[DFT-PBEsol] ordered Ge0.5Si0.5O2(001) surface (P21/c), 4.7 Å thick layer (remark: doubtful): E_surf = 1.1 J m-2
[PBEsol+D3] cubic boron phosphide(110) surface, 9.6 Å thick layer (remark: doubtful: it includes the strain energy of another functional's geometry): E_surf = 2.5 J m-2
[DFT-PBEsol] MnCo (Pm-3m), (110) surface, 7.9 Å film: E_surf = 2.8 J m-2
[PET-OMAD-S+D3(BJ) (machine-learned potential)] wurtzite ZnS (P63mc), (10-10) surface, 13.1 Å film: E_surf = 0.7 J m-2
[DFT-PBEsol] BaCuF4(010) surface (Cmc21), 7.1 Å thick layer: E_surf = 0.3 J m-2
[DFT-PBEsol] AuFeTe2 (P-3m1), (10-10) surface, 14.3 Å film (remark: doubtful): E_surf = 0.6 J m-2
[PET-OMAD-S (machine-learned potential)] VMoC2 (R-3m), (10-10) surface, 5.2 Å film: E_surf = 2.9 J m-2
[PET-OMAD-S (machine-learned potential)] ordered Mg0.25Cd0.25Zn0.5S(11-20) surface (P3m1), 3.9 Å thick layer: E_surf = 0.4 J m-2
[DFT-PBE] RhNiAl2(110) surface (P4/mmm), 6.3 Å thick layer: E_surf = 1.6 J m-2
[DFT-PBE] rock-salt sodium fluoride(001) surface (Fm-3m), 11.3 Å thick layer (remark: doubtful: it includes the strain energy of another functional's geometry): E_surf = 0.2 J m-2
[PET-MAD-S 1.6 (machine-learned potential)] silicon ditelluride(110) surface (I-42d), 20.0 Å thick layer: E_surf = 0.4 J m-2
[DFT-PBEsol] In3TeSeS(11-20) surface (P3m1), 6.2 Å thick layer: E_surf = 0.3 J m-2
[DFT-PBE] CdMgSSe (R3m), (11-20) surface, 4.2 Å film: E_surf = 0.3 J m-2
[DFT-PBE] ZrTaC2(110) surface (P4/mmm), 6.9 Å thick layer: E_surf = 1.5 J m-2
[DFT-PBEsol] W2C (Pbcn), (001) surface, 7.8 Å film: E_surf = 3.8 J m-2
[DFT-PBE] alpha-tin(II) sulfide(010) surface (Pnma), 4.0 Å thick layer: E_surf = 0.2 J m-2
[revPBE] γ''-iron mononitride(110) surface, 6.0 Å thick layer (remark: doubtful): E_surf = 1.3 J m-2
[PW91] molybdenum(001) surface (Im-3m), 6.3 Å thick layer (remark: doubtful: it includes the strain energy of another functional's geometry): E_surf = 3.2 J m-2; vs experiment: Mo (bcc, Im-3m): mean surface energy = 2.2 J/m²
[DFT-PBEsol] NaMnH4 (Cmmm), (010) surface, 10.2 Å film: E_surf = 0.1 J m-2
[DFT-r2SCAN] tetragonal silicon disulfide(110) surface, 12.0 Å thick layer (remark: doubtful: it includes the strain energy of another functional's geometry): E_surf = 0.7 J m-2
[DFT-r2SCAN] MgCd3S4 (P21/m), (010) surface, 9.5 Å film (remark: doubtful: it includes the strain energy of another functional's geometry): E_surf = 0.8 J m-2
[DFT-PBEsol] α-sodium metaaluminate(11-20) surface, 8.6 Å thick layer: E_surf = 1.5 J m-2
[MACE-MPA-0 (machine-learned potential)] HfMoAs4(010) surface (Cm), 8.4 Å thick layer: E_surf = 1.3 J m-2
[PET-OMat-S (machine-learned potential)] Si2CGe(11-20) surface (R3m), 7.1 Å thick layer: E_surf = 1.1 J m-2
[DFT-PBEsol] tetrataenite (NiFe), (101) facet, 8.2 Å thick layer (remark: doubtful: it includes the strain energy of another functional's geometry): E_surf = 2.5 J m-2
[DFT-PBE] ordered In0.5Al0.5Bi(11-20) surface (R-3m), 4.3 Å thick layer: E_surf = 0.3 J m-2
[DFT-r2SCAN] RuB2 (Pmmn), (100) surface, 4.3 Å film: E_surf = 2.9 J m-2
[optB86b-vdW] PdNiSi2(010) surface (Pmn21), 21.5 Å thick layer (remark: doubtful: it includes the strain energy of another functional's geometry): E_surf = 1.9 J m-2
[MACE-MPA-0 (machine-learned potential)] alpha-cristobalite SiO2 (P41212), (110) surface, 10.5 Å film: E_surf = 2.9 J m-2; vs experiment: SiO2 (amorphous, fused silica): mean surface energy = 0.3 J/m² (approximate, solid-vapour)
[DFT-PBE] NaGe2N3(110) surface (Cmc21), 15.1 Å thick layer: E_surf = 1.0 J m-2
[DFT-PBE] TiVSi4(010) surface (Amm2), 3.5 Å thick layer: E_surf = 2.0 J m-2
[MACE-MPA-0 (machine-learned potential)] zinc-blende gallium(III) nitride(110) surface, 9.5 Å thick layer: E_surf = 1.5 J m-2